Calculated properties

1. CsK₂InCl₆ in R-3, no. 148: r2SCAN electron band mass 0.79 m_0
2. Ba2SnPb3O6 in P1: PBEsol m_h* (harmonic average over directions) 0.657 m_0, G_Hill 17.14 GPa, aggregate Young's modulus Y (VRH) 44.49 GPa, maximum zone-centre vibrational frequency of the computational cell 535.5 cm⁻¹, energy of mixing ΔE_mix (reference states: BaSn₂O₃ and BaPb₂O₃, both in space group C2/c) -3.960 meV atom⁻¹, ν_VRH 0.298
3. BaSrTe2 in R3m: r2SCAN heat of formation -2.0 eV/atom
4. NaAgF6 in R-3, +1% uniaxial strain along [1-100]: PBEsol energy difference ΔE with respect to the unstrained lattice 0.040 meV atom⁻¹, axial stress under uniaxial loading (tensile positive) 0.088 GPa